{"formula": "α-cristobalite SiO2(101) surface with 4.9 single silanol groups per nm²", "case": "C atom (in C5H14InO; bonded to H, O and 2 C) of reacted InMe2(OiPr) (turned into C5H14InO (with H from the slab, on O)), 0.61 nm⁻² coverage", "xc": "r2SCAN ΔSCF on r2SCAN+rVV10 geometries", "remark": "not checked against measurements; other products may be lower", "core-level C 1s binding-energy shift (relative to C bonded to H, O and 2 C in gaseous InMe2(OiPr)) [eV]": 1.39, "initial-state part of the C 1s shift (relative to C bonded to H, O and 2 C in gaseous InMe2(OiPr)) [eV]": 1.84, "final-state (screening) part of the C 1s shift (relative to C bonded to H, O and 2 C in gaseous InMe2(OiPr)) [eV]": -0.45}